First-principles data

Calculations on a hafnium-on-aluminum substitution adjacent to a carbon-on-oxygen substitution in alpha-aluminum(III) oxide (charge 0, spin 1/2, about C1 symmetry, nucleus: O with 4 Al at 1.87 to 1.94 Å, 2.83 Å from the atom with the most spin) with DD-PBE0 on HSE06 geometries yield an isotropic ¹⁷O hyperfine coupling a of -5.77 MHz, an axial ¹⁷O hyperfine coupling b (A∥ = a + 2b) of -2.02 MHz and a net spin on the atom (in its Voronoi cell) of 0.011 electrons.
With r²SCAN, we obtain for ruthenium monosilicide [Pm-3m, no. 221] (tensile axis [111], superimposed isotropic tension held at 2 GPa, remaining stresses relaxed, with the hydrostatically expanded crystal as the stress and strain reference) (remark: past the first instability in r2SCAN) a transverse strain (perpendicular to the load and to [1-10], at 7.5% tensile strain) of -2.2 %, a transverse strain (perpendicular to the load and to [1-10], at 10% tensile strain) of -2.9 %, a transverse strain (perpendicular to the load and to [1-10], at 12.5% tensile strain) of -3.4 %, a transverse strain (perpendicular to the load and to [1-10], at 15% tensile strain) of -4.0 %, a transverse strain (perpendicular to the load and to [1-10], at 17.5% tensile strain) of -4.6 % and a transverse strain (perpendicular to the load and to [1-10], at 20% tensile strain) of -5.1 %.
With r²SCAN on r²SCAN+rVV10 geometries, we obtain for a C atom (in CH3; bonded to 3 H, and to Pd of the surface) of the adsorbed product of the step AlMe3 → AlMe2* + Me* on adsorbate-free Pd(111) (surface coverage 0.95 nm⁻²) (remark: the product may have lower forms) a Bader charge of C (ground state) of -0.15 e, a Bader charge of C (with the core hole, counting its charge) of -1.08 e and an adsorbate's gain of Bader electrons with the core hole (which overstates the charge transfer) of 0.79.
With r²SCAN on HSE06 geometries, we obtain for a gold-on-titanium substitution in tetragonal strontium titanium trioxide (charge 0, spin 1/2, about C1 symmetry, nucleus: O with 1 Au at 1.98 Å, 1 Ti at 2.00 Å and 3 Sr at 2.59 to 2.84 Å, 1.98 Å from the atom with the most spin, mean of 2 alike) (remark: this charge is never the stable one; some of the distortion may be the host's own) a quadrupole coupling eQVzz/h of ¹⁷O of -8.73 MHz and a net spin on the atom (in its Voronoi cell) of 0.025 electrons.
Calculations on interstitial H near the interface of SiO2 with the ±c faces of 4H-SiC (4.1 Å into the amorphous SiO2 from interface 2, the C face, (000-1), of 4H-SiC against SiO2, bonded to 1 O at charge +1, bonded to 1 Si at charge -1, Fermi level at the VBM of 4H-SiC, against H2 molecules) with HSE06 (remark: one site in one model; its depth differs with its charge; not checked against measurements) yield a formation energy (charge +1) of -1.47 eV.
With r²SCAN+rVV10, we obtain for zb-Zn0.67Mg0.33O with 8.33% Se on the anion sublattice (zero pressure, one Zn32Mg16O44Se4 SQS) an effective coordination number of Zn of 3.7, a mean bond length of Zn of 1.991 Å, an effective coordination number of Mg of 4.0, a mean bond length of Mg of 1.975 Å, an effective coordination number of O of 4.0 and a mean bond length of O of 1.978 Å.
Calculations on a Ga atom (with a share of the trapped electrons; neighbours O at 1.90, 1.92 and 1.92 Å; nearest metal Ga at 3.08 Å; 1.56 Å from the defect) at an O vacancy with one H 2.6 Å away (charge -1; as H on metal; the missing O was bonded to 2 In and 1 Ga; the metals nearest to the vacant site are Ga at 1.6 Å, In at 1.9 Å, In at 2.0 Å, Ga at 3.6 Å and In at 3.7 Å) in amorphous ternary oxide containing indium and gallium in a mole ratio of 1 to 1 with LAK ΔSCF on r²SCAN geometries (remark: not checked against measurements; a learned potential made the glass; metals trap two of the electrons, and in HSE06 such forms are almost never as stable as charge +1; without the cell's charged background, about 0.2 eV higher per unit of positive charge) yield a core-level Ga 2p binding-energy shift (relative to its element's mean in the defect-free film) of -0.72 eV.
Calculations on the gas-phase protonolysis CrO2Cl2 + (CH3)2NNH2 → CrO2(CH3N(CH3)NH)Cl + HCl with PBE0-D3(BJ)//ωB97X-D3(BJ) (remark: the same calculation in ωB97M-V missed its lab check on transition metals' reaction enthalpies) yield a reaction enthalpy at 298 K of -37.8 kJ/mol.
Calculations on the reaction Ti(CH3CH(CH3)O)3* → TiO(CH3CH(CH3)O)2* + CH3CHCH3* on N/Ti-terminated TiN(100) with harmonic transition-state theory on r²SCAN+rVV10//rev-vdW-DF2 (remark: the same calculation in rev-vdW-DF2 missed its lab check on barriers) yield a log10 of the forward rate constant in s⁻¹ (200 °C) of 6.0, a log10 of the forward rate constant in s⁻¹ (300 °C) of 7.2, a log10 of the forward rate constant in s⁻¹ (400 °C) of 8.1 and a log10 of the backward rate constant in s⁻¹ (300 °C, per site at unit coverages) of -1.3.
With HSE06 on r²SCAN geometries, we obtain for a Zn atom (bonded to 4 O; 2.73 Å from the defect) at an O vacancy holding two H (charge 0; as two H on metals; the missing O was bonded to 4 Zn; nearest metals Zn at 1.7 Å, Zn at 2.0 Å, Zn at 2.5 Å, Zn at 3.1 Å and Zn at 3.4 Å) in amorphous In-Zn oxide (In:Zn = 1:3) (remark: such values missed their lab check; a learned potential made the glass; includes a lasting rearrangement of the glass) a quadrupole coupling C_Q of ⁶⁷Zn of -19.8 MHz.
Calculations on the complex of Zr(N(CH3)2)3(HCOO) with HN(CH3)2 formed in the gas-phase protolysis of Zr(N(CH3)2)4 by HCOOH (in the singlet electronic state) with PW6B95-D3(BJ)//ωB97X-D3(BJ) (remark: not checked against measurements) yield an enthalpy at 298 K relative to the separated reactants of -180.6 kJ/mol.
With harmonic transition-state theory on optB88-vdW//rev-vdW-DF2, we obtain for the reaction Sc(N(CH3)2)2* → Sc(CH3NCH2)(N(CH3)2)* + H* on Sc/Si-terminated ScSi(010) (axes c < a < b) (remark: the same calculation in rev-vdW-DF2 missed its lab check on barriers; the barrier may be too low, as DFT didn't follow the whole path) a log10 of the forward rate constant in s⁻¹ (200 °C) of 8.6, a log10 of the forward rate constant in s⁻¹ (300 °C) of 9.3, a log10 of the forward rate constant in s⁻¹ (400 °C) of 9.9 and a log10 of the backward rate constant in s⁻¹ (300 °C, per site at unit coverages) of 3.1.
With PBEsol on r²SCAN geometries, we obtain for vacancy-mediated migration of niobium in Ru2Al3 [I4/mmm, no. 139] (starting from an Nb_Ru–V_Ru pair, whose minimum-energy arrangement puts Nb on the Al sublattice) (remark: the same calculation in r2SCAN missed its lab check; an upper bound) an activation energy of diffusion at a fixed vacancy concentration of 2.99 eV.
Calculations on solute Li atoms in titanium monosilicide [Pnma, no. 62] (chemical-potential range limited by precipitation of the pure elements or by vacancies forming spontaneously, without other compounds as competing phases) with RPBE on r²SCAN geometries (remark: not checked against measurements) yield an equilibrium activation energy of diffusion as an interstitial, from its most stable site (Ti-rich) of 3.74 eV and an equilibrium activation energy of diffusion as an interstitial, from its most stable site (Si-rich) of 3.80 eV.
Calculations on an ordered monolayer of the amine C12H27N (R-NH2 → RNH2*, R = dodecyl) on bare Ni(111) substrate with rev-vdW-DF2 (remark: not checked against measurements; a small difference, which magnifies errors) yield a reaction energy per added molecule (on going from 3.85 to 4.81 per nm², negative if favourable) of -1.7 eV and a reaction energy per added molecule (on going from 4.81 to 5.50 per nm², negative if favourable) of -1.1 eV.
Calculations on interstitial platinum in wurtzite aluminium nitride [P63mc, no. 186] (neutral defects, 1 × 10²⁰ cm⁻³, 300 K, RTA) with HSE06 (partly with r²SCAN force constants) + T-matrix and Boltzmann transport (remark: the same calculation in r2SCAN missed its lab check) yield a phonon frequency (below which 50% of the heat is carried) of 6.7 THz and a phonon mean free path (below which 50% of the heat is carried) of 36 nm.